First-principles data

## InSc₅Y₂N₈ (R3m), neutral vacant Y site (site 2 of 2), 48-atom cell, μi = μi(pure element)
DFT-PBEsol results
remark: doubtful
defect formation enthalpy ΔHf: 8.57 eV

## Cu₃Au₂Pt₂ (P1̄), neutral Pt on the Au site, 28-atom cell, μi = μi(pure element)
DFT-HSE06 results
remark: doubtful: it includes the strain energy of another functional's geometry
defect formation enthalpy ΔHf: -0.21 eV